Computed values

With HSE06, we obtain for a Fe atom occupying a Ge lattice site (FeGe) in rutile germanium dioxide (charge -1, spin 5/2, about D2h symmetry, nucleus: Ge with 6 O at 1.84 to 1.93 Å, 2.87 Å from the atom with the most spin, mean of 2 alike) a ⁷³Ge NQCC (eQV_zz/h) of -25.0 MHz, a η of 0.36, a Voronoi atomic spin population ρ of 0.003 electrons, a l = 0 projected spin population in the atom's PAW sphere of 0.001 electrons and a local p-channel spin population (PAW-sphere projection) of 0.002 electrons.